DFT results

Q: What does HSE06 hybrid DFT give for tetragonal Sr2ZrRuO6 (space group I4/m)?
A: The computed band gap is 0.00 eV.